## NH2 adsorbate on the N/Ti-terminated TiN(100) facet
rev-vdW-DF2 results
shortest N-Ti distance (adsorbate N, surface Ti): 1.95 angstrom
d(N–H) in the adsorbate: 1.02 angstrom

## N2/anatase-TiO2(101), clean surface, 0.86 intact molecules per nm²
r²SCAN+rVV10 results
shortest adsorbate–surface N–Ti distance: 2.51 angstrom
largest N-N bond length change upon adsorption: -0.001 angstrom